Formula & Space group & System & Functional & Remark & Result \\
\hline
Hf2PtS4Se2 & P3m1 & - & optB88-vdW & - & calculated widest band gap in the vicinity of the Fermi level 0.430 eV; calculated highest occupied to lowest unoccupied eigenvalue gap 0.430 eV \\
Ca$_2$PtO$_4$ & #65 & - & hybrid DFT (HSE06) & - & calculated widest band gap in the vicinity of the Fermi level 3.142 eV; calculated highest occupied to lowest unoccupied eigenvalue gap 3.142 eV \\
Sr$_2$ZrPbO$_6$ & #14 & tantalum at the zirconium position (TaZr), 1 in 4 & r2SCAN+rVV10 & - & calculated widest band gap in the vicinity of the Fermi level 1.976 eV; calculated highest occupied to lowest unoccupied eigenvalue gap 0.000 eV \\
Sc$_3$CoCu$_2$(010) slab & #65 & 20.2 Å film & hybrid DFT (HSE06) & - & N(E) within ~0.2 eV of E$_F$ 0.521 states/eV per atom; spin polarization near the Fermi level -1.23 %; maximum local spin moment 1.562 μB \\
Sr$_3$InO & #221 & neutral strontium monovacancy (VSr), 40-atom cell & DFT (r2SCAN) & - & avg. 1NN radial relaxation around the defect (+ outward, − inward) 0.173 Å; largest displacement of a host atom 0.190 Å \\
MgIrZn & #74 & gold at the iridium position (AuIr), 25% Au & r2SCAN+D3(BJ) & - & N(E) within ~0.4 eV of E$_F$ 0.401 states/eV per atom \\
AuCu$_6$Sn$_5$ & #187 & neutral copper self-interstitial (Cu$_{i}$), 36-atom cell & r2SCAN+SOC & - & N(E) within ~0.4 eV of E$_F$ 0.342 states/eV per atom \\
IrRhZn$_4$Si$_2$ & - & film with its surfaces parallel to the (11$\bar{2}$0) planes, about 8 Å thick & hybrid DFT (HSE06) & - & calculated E$_{gap}$ 0.00 eV \\
Sc$_4$O & #221 & tungsten at the scandium position (WSc) (12-fold site), 1 in 32 & DFT (LDA) & doubtful: it includes the strain energy of another functional's geometry & substitution energy E$_{sub}$ 0.23 eV \\
iron difluoride(110) slab & #12 & 3.7 Å film & DFT-PBEsol & not the ground state; doubtful: the gap is so narrow that the bands may be crossed or inverted & calculated E$_{gap}$ 0.06 eV \\
La2SnPbO2 & P4mm & - & SevenNet-0 (machine-learned potential) & - & cell volume per atom 24.5 Å³/atom \\
PbSnSeTe & #166 & antimony at the tellurium position (SbTe) (next to 6 Pb), 1 in 8 & PET-OMat-S (machine-learned potential) & - & substitution energy E$_{sub}$ 1.11 eV \\
AuSn$_5$P$_4$(001) slab & #139 & 13.8 Å film & PET-OMat-S (machine-learned potential) & - & γ$_{surf}$ 0.23 J/m2 \\
ZrSn$_2$Se$_6$ & #148 & - & rVV10 & doubtful: it relaxed to a cell whose proportions differ from the given one's by over 8% & bulk modulus B$_0$ 34 GPa \\
CrB-type YGe(110) slab & - & 11.8 Å film & optB88-vdW & - & N(E) within ~0.2 eV of E$_F$ 0.713 states/eV per atom \\
hexagonal gadolinium sesquioxide(0001) slab & #164 & 17.5 Å film & MACE-MPA-0 (machine-learned potential) & - & γ$_{surf}$ 0.79 J/m2 \\